N on O's site with added H near the interface of amorphous Al2O3 on amorphous InGa3Zn2O8, 0.2 Å into the amorphous InGa3Zn2O8 from interface 1 by TASK (remark: one site in one model; a metastable level in HSE06; the glass itself may hold the carrier; the passivant doesn't stay bonded at the defect; includes a wider rearrangement of the stack; its depth differs with its charge; the same calculation in HSE06 missed its lab check) => (+2/+1) charge transition level above the VBM of amorphous InGa3Zn2O8 0.33 eV
carbon on the oxygen site with added hydrogen near the interface of a-HfO2 on a-InGa3Zn2O8, 1.9 Å into the a-InGa3Zn2O8 from interface 1 by DFT-r2SCAN (remark: one site in one model; one charge is only metastable; the same calculation in HSE06 missed its lab check) => (+1/0) charge transition level above the VBM of amorphous InGa3Zn2O8 2.74 eV